Simulation summary

PBE+U run on orthorhombic Ba2MgCr3O9 (Fmm2) finished: magnetic moment = 0.4 μB per atom
r2SCAN meta-GGA run on rhombohedral RuCoNi2Al4 (R-3m) finished: magnetic moment = 0.2 μB per atom
DFT (PBEsol) run on monoclinic CoPt2RuSi4 (Pm), pressure: 6 GPa finished: magnetic moment = 0.0 μB per atom
DFT (PBE) run on hexagonal Ti2Ni3C4 (P6_3/mmc) finished: magnetic moment = 0.0 μB per atom